First-principles data

compound	symmetry	method	result
KFe(NO3)(PO4)	P-1	r²SCAN+U shifted to the HSE06 gap	principal refractive index at 589 nm (11° from b) 1.65; refractive index at 589 nm in a direction 15° from the a axis 1.74; refractive index at 589 nm nearly normal to the ab plane 1.77
Ni2Mn3Fe(PO4)6	P1	r²SCAN+U	nearest-neighbour bond length d(P–O) 1.49 Å; nearest-neighbour bond length d(Mn–O) 1.83 Å; nearest-neighbour bond length d(Fe–O) 1.91 Å; nearest-neighbour bond length d(Ni–O) 2.05 Å
CrNi3Cu	C2/c	r2SCAN	formation energy per atom 0.1 eV atom⁻¹
MgRh3Si7	R-3c	r2SCAN	plasma energy ħω_p 2.93 eV; v_F,rms 4.46 ×10⁵ m/s; λ × ρ_0 27.5 ×10⁻¹⁶ Ω m²; minimum unscreened plasma frequency 2.87 eV; largest principal value of ω_p 3.04 eV; ρ × λ (best axis) 26.4 ×10⁻¹⁶ Ω m²
Zn2Cr2O7	Cm	r²SCAN+U	average Zn Bader charge 1.43 e; average Cr Bader charge 2.14 e; average O Bader charge -1.02 e
CsPbRhF6	Imma	r2SCAN	E_above_hull 19 meV/atom; crystal binding energy relative to isolated atoms 3.95 eV atom⁻¹; crystal density 5.66 g/cc; formation energy with SOC -2.333 eV atom⁻¹
LiEuPSe4	Ama2	r²SCAN+rVV10	nearest-neighbour bond length d(P–Se) 2.21 Å; nearest-neighbour bond length d(Li–Se) 2.52 Å; nearest-neighbour bond length d(Eu–Se) 3.00 Å
ZnNiP2O7	P21/c	r²SCAN+U	mean atomic volume 11 Å^3/atom
Ca2InGe2	P4/mbm	r2SCAN	ε″ (interband, 0.5 eV) 24; ε″ (interband, 0.75 eV) 30; ε″ (interband, 1 eV) 24; ε″ (interband, 1.25 eV) 29; ε″ (interband, 1.5 eV) 20; ε″ (interband, 2 eV) 18
Al2SeSCl2	Cm	r²SCAN+rVV10	formation energy per atom -1.4 eV atom⁻¹
Nb2Ir2Au	P4/mbm	r2SCAN	bulk modulus B 229 GPa
Y2Pt3Al4Si	P-4m2	r2SCAN	average Y Bader charge 1.78 e; average Pt Bader charge -3.21 e; average Al Bader charge 1.84 e; average Si Bader charge -1.28 e